Compound, Space group, System, Theory, Volume [Å³/atom]
LiIrSe2, R-3m, -1.5% biaxial strain in the (11-20) plane, DFT (PBEsol), 17.8